First-principles data

Task: estimate the PBE0@PBE result for tetragonal PbMgO2 (space group P4mm, tetragonal) (under 3 GPa pressure).
Answer: calculated band gap 2.8 eV

Task: estimate the GLLB-SC result for diamond (C) (-3% axial strain along [001] at fixed cross-section).
Answer: calculated band gap 4.4 eV
Experimentally, unstrained C (diamond, Fd-3m) has a band gap of 5.48 eV (CVD).